DFT results

Compound	Space group	Functional	Remark	EDL capacitance calculated with the RPBE functional [μF/cm²]	RPBE potential of zero charge U$_{PZC}$ [V]
BiIn$_2$Sn	P4mm	RPBE	on (001)	17.1	-0.97
Fe$_3$Sn$_4$	C2/m	RPBE	on (20−1)	16.4	-0.65
In$_6$Sn$_7$	R$\bar{3}$m	RPBE	on (0001)	17.9	-1.05
vasilite (Pd$_{16}$S$_7$)	-	RPBE	on (111)	14.8	0.24
Pd3S4	Fd-3m	RPBE	on (331)	13.5	0.45
Pd$_5$Se$_4$	P2$_1$/c	RPBE	on (10−2)	13.8	0.42
tungsten digermanide	Pnma	RPBE	on (102)	15.1	-0.37
Ru5CuAl6	Immm	RPBE	on (123)	17.6	-0.15
BiCdNi	F$\bar{4}$3m	RPBE	on (111)	17.7	-0.88